Simulation summary

* TaNiRh$_{2}$ (P4/mmm): DFT (r2SCAN) C$_{11}$ 396 GPa, C$_{12}$ 177 GPa, C$_{13}$ 211 GPa, C$_{33}$ 406 GPa, C$_{44}$ 167 GPa, C$_{66}$ 176 GPa
* KLi2TlF6 (R3): DFT (r2SCAN) atomic volume 12.7 Å3/atom
* Co$_{3}$Ti(PO$_{4}$)$_{4}$ (Pm): r²SCAN+U rigidity modulus 51.2 GPa, Young's modulus 121 GPa, transverse contraction ratio 0.18, theoretical density 3.68 g cm⁻³, modulus of hydrostatic compression 63.6 GPa, A$_{U}$ 0.35
* MnGaGe (P4/nmm): DFT (r2SCAN) (ρλ)_max (worst transport axis) 14.4 ×10⁻¹⁶ Ω m²